Calculated properties

BaIn2O4 (space group Fd-3m) by MACE-MPA-0 (machine-learned potential) -> bulk modulus 100 GPa
Fe2 Ni1 Pt5 (space group I4/mmm) by GGA-PBEsol -> bulk modulus 248 GPa